{"compound": "BaNi5Ga3", "space_group": "No. 194", "method": "r2SCAN", "G [GPa]": 34, "tensile modulus [GPa]": 93}
{"compound": "TiPt5Si", "space_group": "No. 139", "method": "r2SCAN", "G [GPa]": 99, "tensile modulus [GPa]": 261}
{"compound": "K2PdC2", "space_group": "P-3m1", "method": "r2SCAN", "G [GPa]": 16, "tensile modulus [GPa]": 42}
{"compound": "Ta3Ru8Al3Sn2", "space_group": "R-3m", "method": "r2SCAN+rVV10", "G [GPa]": 134, "tensile modulus [GPa]": 342}
{"compound": "barium oxide", "space_group": "No. 216", "method": "r2SCAN", "G [GPa]": 9, "tensile modulus [GPa]": 25, "measured": "BaO (Fm-3m): shear modulus 36.7 GPa"}
{"compound": "RbSc3Ti3N7", "space_group": "No. 160", "method": "r2SCAN", "G [GPa]": 121, "tensile modulus [GPa]": 301}
{"compound": "SrNd3Al2O7N", "space_group": "No. 38", "method": "r2SCAN", "G [GPa]": 110, "tensile modulus [GPa]": 275}
{"compound": "Zr2FeCo5B2", "space_group": "No. 127", "method": "r2SCAN", "G [GPa]": 123, "tensile modulus [GPa]": 308}
{"compound": "CsAl2SbTe2", "space_group": "No. 115", "method": "r2SCAN+rVV10", "G [GPa]": 20, "tensile modulus [GPa]": 50}
{"compound": "Mo3Ni20B6", "space_group": "Fm-3m", "method": "PBEsol", "G [GPa]": 106, "tensile modulus [GPa]": 281}
{"compound": "Na2CdOsN4", "space_group": "No. 121", "method": "r2SCAN", "G [GPa]": 26, "tensile modulus [GPa]": 69}
{"compound": "RbGaTe2", "space_group": "No. 15", "method": "r2SCAN+rVV10", "G [GPa]": 8, "tensile modulus [GPa]": 20}